{"formula": "4H-carborundum", "sg": "P6₃mc", "case": "complex formed by Sc on the Si site and H at an interstitial site, 4H polytype, charge -2, on the Si site with 4 C at 1.88 to 1.89 Å, atom: Sc with 1 H at 1.84 Å and 4 C at 2.12 to 2.16 Å, part of the defect", "xc": "r²SCAN ΔSCF", "remark": "such values missed their lab check, which had only other elements", "Sc 2p core-level shift with respect to Sc_Si in the -1 charge state [eV]": -0.62, "Sc 2p BE shift due to initial-state effects, relative to the Sc-on-Si defect at q = -1 [eV]": -0.63, "Sc 2p XPS shift due to final-state effects (referenced to scandium substituting for silicon in the -1 charge state) [eV]": 0.01}